Task: estimate the r²SCAN+D3(BJ)-ATM result for the ZrTiC₂ (1 1 0) surface [#123] (d_slab = 6.8 Å).
Answer: γ_surf 1.86 J m-2

Q: What does GGA-PBEsol give for L12 Pt3Zn [Pm-3m]?
A: The DOS within ~0.4 eV of EF is 0.755 states/eV per atom.

Task: estimate the GGA-PBE result for a 2D form of Sb₂SeTe₂.
Answer: unit cell dimension a 4.229 Å and thickness excluding van der Waals radii 7.285 Å

Task: estimate the PET-OMat-S (machine-learned potential) result for Nb₂AsP [#8].
Answer: heat of formation -0.83 eV per atom

Q: What does HSE06@PBE give for a 2D form of Mo₂S₃Te [#8] (2 ML)?
A: The calculated band-gap energy is 1.07 eV.

In experiments on bulk PbI2 (hexagonal, P-3m1), the band gap is 2.32 eV (298 K).
Task: estimate the GGA-PBE result for the (001) surface of PbI2 [P42/mnm] (11.8 Å film).
Answer: calculated minimum direct energy gap 1.976 eV

Q: What does r²SCAN give for a neutral Y vacancy (V_Y) in Al₂YLaO₆ [#155] (vs. pure elements, 40 atoms/cell) (remark: doubtful: it includes the strain energy of another functional's geometry)?
A: The ΔEf is 13.08 eV.

Q: What does MEAM (force field) give for MnFe3Co2Ni10 [Pmm2] (far pair) (remark: doubtful: the cells may differ in a second way, such as a distortion that only some of them made, so their differences needn't come from the stated change)?
A: The pair binding energy (negative = bound) is 0.005 eV.

Q: What does GGA-PBEsol give for the beta-beryllium oxide (0 0 1) surface (d_slab = 9.4 Å)?
A: The IP is 6.99 eV.

Q: What does PBE+D3(BJ) give for a 2D form of WSSe [#160] (3 ML)?
A: The orientationally averaged effective hole mass (harmonic average) is 0.899 m_e.

Task: estimate the GFN1-xTB (tight binding) result for PbSnSi₂Ge₄ [#82].
Answer: average volume per atom 26.1 Å³ per atom

Task: estimate the TPSS result for Al₅Ni₂ [#12].
Answer: DOS within ~0.4 eV of EF 0.340 states/eV per atom